First-principles data

| compound | functional | remark | result |
|---|---|---|---|
| a single Sb adatom at a B step (with a triangular microfacet) of Pd(111) | transition-state theory on PBEsol | the same calculation in r2SCAN+rVV10 missed its lab check on barriers; the program warned about an electronic state; only a scale, as the barrier is under 3 kT | k_terrace per path for hopping (T = 250 °C) 1.2e+11 s⁻¹; k_terrace per path for hopping (T = 400 °C) 2.3e+11 s⁻¹ |
| isolated Pt(ads) at step B (triangular microfacet) of Hf(0001) | transition-state theory on RPBE with PBEsol's prefactor | the same calculation in r2SCAN+rVV10 missed its lab check on barriers | k_terrace per path for hopping (T = 25 °C) 5.6e+06 s⁻¹; k_terrace per path for hopping (T = 100 °C) 7.3e+07 s⁻¹; k_terrace per path for hopping (T = 250 °C) 1.4e+09 s⁻¹; k_terrace per path for hopping (T = 400 °C) 6.9e+09 s⁻¹ |